DFT results

SiSe2 (silicon diselenide) (I-42d), gap: HSE06, wavelength: 589, thickness: 500 by r2SCAN+rVV10 with independent particles and HSE06's gap, where absorption reaches 1 per μm (remark: by direct transitions alone, 0.36 eV above the indirect gap) -> photon energy at which the absorption coefficient reaches 1 μm⁻¹ 3.64 eV
LuWSe2Br3 (P-3) by r2SCAN+rVV10 with independent particles and HSE06's gap, where absorption reaches 1 per μm (remark: by direct transitions alone, 0.20 eV above the indirect gap) -> photon energy at which the absorption coefficient reaches 1 μm⁻¹ 1.82 eV
Sr6N2Te3 (I4/mmm) by r2SCAN with independent particles and r2SCAN's gap, where absorption reaches 1 per μm -> photon energy at which the absorption coefficient reaches 1 μm⁻¹ 1.29 eV
Zr2SnO5 (P2_1/c), gap: G0W0, wavelength: 589, thickness: 500 by r2SCAN with independent particles and G0W0's gap, where absorption reaches 1 per μm (remark: by direct transitions alone, 0.21 eV above the indirect gap) -> photon energy at which the absorption coefficient reaches 1 μm⁻¹ 3.84 eV
NaReO2F4 (P-42_1m) by r2SCAN+rVV10 with independent particles and HSE06's gap, where absorption reaches 1 per μm -> photon energy at which the absorption coefficient reaches 1 μm⁻¹ 5.05 eV
YScCl3 (C2/m), gap: HSE06, wavelength: 1550, thickness: 500 by r2SCAN+rVV10 with independent particles and HSE06's gap, where absorption reaches 1 per μm (remark: by direct transitions alone, 0.02 eV above the indirect gap) -> photon energy at which the absorption coefficient reaches 1 μm⁻¹ 1.27 eV
Janus SnSeS by r2SCAN+rVV10 with independent particles and HSE06's gap, where absorption reaches 1 per μm (remark: by direct transitions alone, 0.58 eV above the indirect gap) -> photon energy at which the absorption coefficient reaches 1 μm⁻¹ 2.21 eV
Cs3Ag3As2 (R-3m) by r2SCAN+rVV10 with independent particles and r2SCAN+rVV10's gap, where absorption reaches 1 per μm (remark: by direct transitions alone, 0.18 eV above the indirect gap) -> photon energy at which the absorption coefficient reaches 1 μm⁻¹ 1.81 eV
CsRb2OBr (P4/mmm) by r2SCAN+rVV10 with independent particles and r2SCAN+rVV10's gap, where absorption reaches 1 per μm -> photon energy at which the absorption coefficient reaches 1 μm⁻¹ 2.76 eV
Ruddlesden–Popper Ba3Zr2O7 by r2SCAN with independent particles and HSE06's gap, where absorption reaches 1 per μm (remark: by direct transitions alone, 0.50 eV above the indirect gap) -> photon energy at which the absorption coefficient reaches 1 μm⁻¹ 5.19 eV
Ba6P2NCl3 (C2/m) by an independent-particle absorption spectrum (r2SCAN, shifted to HSE06's gap) -> photon energy at which the absorption coefficient reaches 1 μm⁻¹ 1.86 eV, IPA optical dielectric constant 5.08, spread of the absorption onset energy E_onset between polarisations 0.30 eV, computed absorption onset offset E_onset − E_g 0.07 eV
KAuTe2 (P4/mbm), gap: HSE06, wavelength: 589, thickness: 500 by r2SCAN+rVV10 with independent particles and HSE06's gap, where absorption reaches 1 per μm (remark: by direct transitions alone, 0.45 eV above the indirect gap) -> photon energy at which the absorption coefficient reaches 1 μm⁻¹ 1.66 eV
rhombohedral perovskite cesium germanium bromide, gap: G0W0, wavelength: 1550, thickness: 500 by r2SCAN+rVV10 with independent particles and G0W0's gap, where absorption reaches 1 per μm -> photon energy at which the absorption coefficient reaches 1 μm⁻¹ 2.28 eV
Ba10Te8I9Cl3 (P4) by r2SCAN+rVV10 with independent particles and HSE06's gap, where absorption reaches 1 per μm (remark: by direct transitions alone, 0.04 eV above the indirect gap) -> photon energy at which the absorption coefficient reaches 1 μm⁻¹ 1.63 eV
KCuSe (P6_3/mmc) by r2SCAN+rVV10 with independent particles and HSE06's gap, where absorption reaches 1 per μm -> photon energy at which the absorption coefficient reaches 1 μm⁻¹ 1.43 eV
Ba2P2Se6 (barium hexaselenohypodiphosphate) (P2_1/c) by r2SCAN with independent particles and HSE06's gap, where absorption reaches 1 per μm (remark: by direct transitions alone, 0.19 eV above the indirect gap) -> photon energy at which the absorption coefficient reaches 1 μm⁻¹ 3.36 eV
Tc4O11F6 (P-1), gap: G0W0, wavelength: 589, thickness: 500 by r2SCAN+rVV10 with independent particles and G0W0's gap, where absorption reaches 1 per μm (remark: by direct transitions alone, 0.04 eV above the indirect gap) -> photon energy at which the absorption coefficient reaches 1 μm⁻¹ 3.74 eV
tetragonal lithium metaborate, gap: HSE06, wavelength: 589, thickness: 500 by r2SCAN with independent particles and HSE06's gap, where absorption reaches 1 per μm (remark: by direct transitions alone, 1.09 eV above the indirect gap) -> photon energy at which the absorption coefficient reaches 1 μm⁻¹ 10.30 eV
ilmenite sodium antimonate (R-3), gap: HSE06, wavelength: 589, thickness: 500 by r2SCAN with independent particles and HSE06's gap, where absorption reaches 1 per μm (remark: by direct transitions alone, 0.41 eV above the indirect gap) -> photon energy at which the absorption coefficient reaches 1 μm⁻¹ 5.10 eV
TiSnO3 (P-31m) by r2SCAN with independent particles and HSE06's gap, where absorption reaches 1 per μm (remark: by direct transitions alone, 0.39 eV above the indirect gap) -> photon energy at which the absorption coefficient reaches 1 μm⁻¹ 3.55 eV
Ge4Te3I2 (P-3m1) by r2SCAN+D4 with independent particles and r2SCAN+D4's gap, where absorption reaches 1 per μm -> photon energy at which the absorption coefficient reaches 1 μm⁻¹ 0.60 eV
Ti3O3N2 (Cmcm) by r2SCAN with independent particles and HSE06's gap, where absorption reaches 1 per μm (remark: by direct transitions alone, 0.14 eV above the indirect gap) -> photon energy at which the absorption coefficient reaches 1 μm⁻¹ 2.88 eV
Hg6(PF6)Te4F3 (I4/m) by r2SCAN with independent particles and HSE06's gap, where absorption reaches 1 per μm -> photon energy at which the absorption coefficient reaches 1 μm⁻¹ 3.31 eV
Ba3ONBr (P3m1) by r2SCAN+rVV10 with independent particles and r2SCAN+rVV10's gap, where absorption reaches 1 per μm -> photon energy at which the absorption coefficient reaches 1 μm⁻¹ 1.76 eV